Computed values

Compound; Space group; System; Method; Remark; Result
ScFeCo2Sb2(010) surface; Pmn21, no. 31; slab thickness = 8.2 Å; HISS; -; "DOS within ~0.2 eV of EF 0.182 states/eV per atom; spin polarisation of the electronic states near the Fermi level 23.42 %; largest local spin magnetic moment μ_spin 3.337 μ_B"
Nb3N2(10-11) surface; R-3c, no. 167; slab thickness = 6.5 Å; HISS; -; DOS within ~0.2 eV of EF 0.399 states/eV per atom
LaRuSi2(010) surface; P21/m, no. 11; slab thickness = 10.2 Å; vdW-DF2; -; DOS within ~0.2 eV of EF 0.543 states/eV per atom
TaNbAgS4; P3m1, no. 156; isolated sheet, layer number N = 1; HSE03+SOC; -; DOS within ~0.2 eV of EF 0.318 states/eV per atom
BaAuZn2Si(100) surface; I4mm, no. 107; slab thickness = 6.6 Å; LDA; -; DOS within ~0.2 eV of EF 0.475 states/eV per atom
Ca2PtPd; Fm-3m, no. 225; -; LDA; -; "DOS within ~0.2 eV of EF 0.246 states/eV per atom; average electron speed at the Fermi level 5.316 10⁵ m/s"
Hf3Se(010) surface; Cmcm, no. 63; slab thickness = 10.2 Å; AM05; -; DOS within ~0.2 eV of EF 1.037 states/eV per atom
YZn2Ga; P63/mmc; -; HSE06; -; DOS within ~0.2 eV of EF 0.139 states/eV per atom
CaLa2Ni2; Cmmm, no. 65; -; vdW-DF-cx; -; DOS within ~0.2 eV of EF 0.931 states/eV per atom
WMoGe2Si2(010) surface; Amm2, no. 38; slab thickness = 6.9 Å; r2SCAN; doubtful; DOS within ~0.2 eV of EF 0.617 states/eV per atom
ordered InP0.2As0.8(100) surface; I4/mmm, no. 139; slab thickness = 6.0 Å; WC; -; DOS within ~0.2 eV of EF 0.781 states/eV per atom
Rh2NiAl(110) surface; Fm-3m, no. 225; slab thickness = 6.2 Å; LDA; -; "DOS within ~0.2 eV of EF 1.413 states/eV per atom; spin polarisation of the electronic states near the Fermi level -10.88 %; largest local spin magnetic moment μ_spin 0.479 μ_B"
Sc4SbTe3; I4/mmm, no. 139; -; HSE06; -; DOS within ~0.2 eV of EF 0.495 states/eV per atom
HfGa2-type TiAl2(001) surface; -; slab thickness = 6.0 Å; PBEsol; -; DOS within ~0.2 eV of EF 0.434 states/eV per atom
Pd8Al2Sb(100) surface; C2/m, no. 12; slab thickness = 13.2 Å; HSE03; -; DOS within ~0.2 eV of EF 0.309 states/eV per atom
TiNb4C4(001) surface; I4/m, no. 87; slab thickness = 8.9 Å; vdW-DF3-opt1; doubtful; DOS within ~0.2 eV of EF 0.356 states/eV per atom
RhZn; Pm-3m; (110) surface, 18.9 Å film; HSE06; doubtful: the k-mesh, or the interpolation on it, may be too coarse; DOS within ~0.2 eV of EF 0.388 states/eV per atom
Sc2Mn3Ge(10-10) surface; P63/mmc, no. 194; slab thickness = 8.5 Å; r2SCAN; -; "DOS within ~0.2 eV of EF 1.033 states/eV per atom; spin polarisation of the electronic states near the Fermi level -14.66 %; largest local spin magnetic moment μ_spin 3.791 μ_B"
Sc2IrCoGa4; Amm2, no. 38; -; vdW-DF3-opt2; -; DOS within ~0.2 eV of EF 0.693 states/eV per atom
Ti3Ga2N(001) surface; P4132, no. 213; slab thickness = 10.2 Å; SOGGA; -; DOS within ~0.2 eV of EF 0.767 states/eV per atom
Ba2In; Pnma; (100) surface, 7.8 Å film; PBEsol; -; DOS within ~0.2 eV of EF 1.166 states/eV per atom
Y2IrSi(010) surface; Amm2, no. 38; slab thickness = 8.3 Å; optB88-vdW; -; DOS within ~0.2 eV of EF 0.777 states/eV per atom
MgScRhPt; F-43m, no. 216; -; PBEsol; -; "DOS within ~0.2 eV of EF 0.467 states/eV per atom; average electron speed at the Fermi level 4.200 10⁵ m/s; modulus of rigidity (Hill average) 40.23 GPa; VRH Young's modulus 110.5 GPa; c11 165.0 GPa; c12 134.8 GPa"
Ru2Al3(110) surface; I4/mmm, no. 139; slab thickness = 4.3 Å; LDA; -; DOS within ~0.2 eV of EF 0.984 states/eV per atom